Within r2SCAN meta-GGA, Ti2CN in R-3m is found to have a reaction exothermicity with solid nickel of 0.00 eV per Ni atom and a weight gain in the first step of nickel uptake of 0.0 %.

Within r2SCAN meta-GGA, NbO in Pm-3m, No. 221 is found to have a reaction exothermicity with solid nickel of 0.25 eV per Ni atom and a weight gain in the first step of nickel uptake of 53.9 %.